First-principles data

Q: What does harmonic transition-state theory on RPBE//rev-vdW-DF2 give for the reaction Al(hfac)Cl* → AlCl* + hfac* on Al/Cu-terminated θ-CuAl2(101) (hfac: hexafluoroacetylacetonate) (remark: the surface itself rearranges; the saddle has no imaginary mode on a rigid slab)?
A: The base-10 logarithm of the per-site reverse rate constant in s⁻¹ at 300 °C and unit coverages is 10.0.

Task: estimate the harmonic transition-state theory on r2SCAN+rVV10//rev-vdW-DF2 result for the reaction Co(tmeda)Cl2* → Co(tmeda)Cl* + Cl* on Co(0001) (tmeda: tetramethylethylenediamine) (remark: the same calculation in rev-vdW-DF2 missed its lab check on barriers; a pose with a barely broken bond is lower; the path may not begin at the reactant's pose; it probably has a faster way to split; no saddle was found on the path; further bonds break past the saddle).
Answer: base-10 logarithm of the per-site reverse rate constant in s⁻¹ at 300 °C and unit coverages 12.9

Q: What does harmonic transition-state theory on RPBE//rev-vdW-DF2 give for loss of cyclopentadienyl from Al(CH3CH(CH2)CH3)2(Cp)* to give Al(CH3CH(CH2)CH3)2* and (Cp)* on the Al termination of NiAl(100) (remark: the barrier may be far too high, as the path may not begin at the reactant's lowest pose; the path may not begin at the reactant's pose)?
A: The base-10 logarithm of the per-site reverse rate constant in s⁻¹ at 300 °C and unit coverages is -4.1 and the base-10 logarithm of the reactive sticking coefficient at 300 °C is -8.5.

Task: estimate the harmonic transition-state theory on rev-vdW-DF2 result for CCCC(CF2)O* → CCCC(CF)O* + F* on η2-CuAl(001) (Al/Cu-terminated, axis convention b < c < a) (remark: this method missed its lab check on barriers; the surface itself rearranges; the saddle has no imaginary mode on a rigid slab; the saddle is mainly another motion than the bond's breaking).
Answer: base-10 logarithm of the per-site reverse rate constant in s⁻¹ at 300 °C and unit coverages -4.1

Q: What does harmonic transition-state theory on RPBE//rev-vdW-DF2 give for the reaction HCl* → Cl* + H* on Ru/Si-terminated CsCl-type RuSi(110) precovered with 6.2 P per nm² (surface cell area 0.97 nm²) (remark: the surface itself rearranges)?
A: The base-10 logarithm of the per-site reverse rate constant in s⁻¹ at 300 °C and unit coverages is 7.2.

Q: What does harmonic transition-state theory on r2SCAN+rVV10//rev-vdW-DF2 give for the surface reaction SiH2Cl2* → SiHCl2* + H* over IrSi(011), Si-terminated, axes b < a < c, with a preadsorbed F density of 5.1 per nm² (surface cell area 1.57 nm²) (remark: the same calculation in rev-vdW-DF2 missed its lab check on clean surfaces' barriers)?
A: The base-10 logarithm of the per-site reverse rate constant in s⁻¹ at 300 °C and unit coverages is -1.5.

Q: What does harmonic transition-state theory on rev-vdW-DF2 give for the loss of one O atom from adsorbed N2O to the Mo(110) surface, leaving N2* and O*, at a CH2CHCHCH2 precoverage of 1.8 per nm² (surface cell area 1.12 nm²) (remark: this method missed its lab check on clean surfaces' barriers; the layer has a lower arrangement that the search missed; the layer rearranges into a higher form than its reference, and a lower one may exist; no saddle, as the path falls straight to the products)?
A: The base-10 logarithm of the per-site reverse rate constant in s⁻¹ at 300 °C and unit coverages is -16.5 and the log10 of the reactive sticking probability at 300 °C, assuming no blocking by the layer is 0.0.

Task: estimate the harmonic transition-state theory on optB88-vdW//rev-vdW-DF2 result for the reaction SiH2I2* → SiHI2* + H* on Si-terminated tetragonal MoSi2(112) precovered with 4.0 PF3 per nm² (1.24 nm² cell) (remark: the same calculation in rev-vdW-DF2 missed its lab check on clean surfaces' barriers; the surface itself rearranges; the layer rearranges into a lower form than its reference; an adsorbed state may be short-lived; the layer has a lower arrangement that the search missed; the search may have missed a lower arrangement of the layer; only an estimate, as no saddle converged; may be too fast, as any rise to the separated fragments isn't counted).
Answer: base-10 logarithm of the per-site reverse rate constant in s⁻¹ at 300 °C and unit coverages -7.6

Q: What does harmonic transition-state theory on r2SCAN+rVV10//rev-vdW-DF2 give for the reaction Ir(EtCp)(cod)* → Ir(cyclo[CCH2CH2CHCHCH2CH2CH])(EtCp)* + H* on Ir(100) (cod: 1,5-cyclooctadiene) (remark: the same calculation in rev-vdW-DF2 missed its lab check on barriers; an adsorbate's ring lies on the surface, and has nearly left its metal)?
A: The base-10 logarithm of the per-site reverse rate constant in s⁻¹ at 300 °C and unit coverages is -26.0.

Task: estimate the harmonic transition-state theory on r2SCAN+rVV10//rev-vdW-DF2 result for Rh(CH2CHCH2)(CO)2* dissociation into Rh(CO)2* and CH2CHCH2* on Rh(111) (remark: the same calculation in rev-vdW-DF2 missed its lab check on barriers; a ligand is bound by another atom than usual; DFT didn't follow the whole path; the slab's lower magnetic state isn't used).
Answer: base-10 logarithm of the per-site reverse rate constant in s⁻¹ at 300 °C and unit coverages 6.1

Task: estimate the harmonic transition-state theory on rev-vdW-DF2 result for the reaction Al(CH3)F* → Al(CH3)* + F* on Pt(111) (remark: this method missed its lab check on barriers).
Answer: base-10 logarithm of the per-site reverse rate constant in s⁻¹ at 300 °C and unit coverages 11.6

Task: estimate the harmonic transition-state theory on optB88-vdW//rev-vdW-DF2 result for the decomposition step of surface-bound cyclic CH(SiI2)CHCHCHCH to cyclic CH(SiI)CHCHCHCH plus adsorbed I on Si/Ti-terminated Ti5Si3(0001) (remark: the same calculation in rev-vdW-DF2 missed its lab check on barriers; the program warned about an electronic state; the surface itself rearranges).
Answer: base-10 logarithm of the per-site reverse rate constant in s⁻¹ at 300 °C and unit coverages -4.7

Task: estimate the harmonic transition-state theory on RPBE//rev-vdW-DF2 result for the reaction SiH3CH3* → CH3* + SiH3* on Si-terminated TaSi2(10-12) precovered with 7.9 CH3 per nm² (1.53 nm² cell) (remark: the surface itself rearranges; the layer rearranges into a higher form than its reference, and a lower one may exist; the layer has a lower arrangement that the search missed; the barrier may be too high, as the path starts above the reactants' lowest state; counts from the reactant's rearranged layer; the top may be too high, as its layer is in a higher form than the reactant's; further bonds break past the saddle).
Answer: base-10 logarithm of the per-site reverse rate constant in s⁻¹ at 300 °C and unit coverages -2.2

Q: What does harmonic transition-state theory on RPBE//rev-vdW-DF2 give for bond cleavage in Mo(NH2)(CO)4* yielding Mo(NH)(CO)4* and H* on the Mo/N-terminated (001) facet of β-phase Mo2N (remark: the barrier may be far too high, as the path may not begin at the reactant's lowest pose)?
A: The base-10 logarithm of the per-site reverse rate constant in s⁻¹ at 300 °C and unit coverages is 2.6.

Task: estimate the harmonic transition-state theory on r2SCAN+rVV10//rev-vdW-DF2 result for the reaction Si2H6* → 2 SiH3* on Si-terminated C54-TiSi2(111) precovered with 5.9 I per nm² (surface cell area 1.36 nm²) (remark: the same calculation in rev-vdW-DF2 missed its lab check on clean surfaces' barriers; the surface itself rearranges; the layer has a lower arrangement that the search missed; the saddle has no imaginary mode on a rigid slab; the layer rearranges into a higher form than its reference, and a lower one may exist).
Answer: base-10 logarithm of the per-site reverse rate constant in s⁻¹ at 300 °C and unit coverages -2.5

Q: What does harmonic transition-state theory on r2SCAN+rVV10//rev-vdW-DF2 give for the reaction OH* → H* + O* on Al/Rh-terminated RhAl(110) precovered with 8.9 O per nm² (1.01 nm² cell) (remark: the same calculation in rev-vdW-DF2 missed its lab check on clean surfaces' barriers; the surface itself rearranges; the layer rearranges into a higher form than its reference, and a lower one may exist; the barrier may be too high, as the path starts above the reactants' lowest state; may include a further rebuilding of the surface)?
A: The base-10 logarithm of the per-site reverse rate constant in s⁻¹ at 300 °C and unit coverages is 2.6.